{"formula": "a-InGaZnO₄", "case": "O atom (neighbours Zn at 2.09 Å (which has 5 O), In at 2.14 Å (5 O), In at 2.15 Å (4 O), In at 2.15 Å (5 O); 2.48 Å from the defect) at an O vacancy holding two H (charge 0; as two H on metals; the missing O was bonded to 3 In and 1 Zn; nearest metals Zn at 1.9 Å, In at 2.2 Å, In at 2.2 Å, In at 2.3 Å and Zn at 3.0 Å)", "xc": "HSE06 on r2SCAN geometries", "remark": "such values missed their lab check; a learned potential made the glass", "quadrupole coupling C_Q of ¹⁷O [MHz]": 1.82, "field-gradient asymmetry η": 0.57}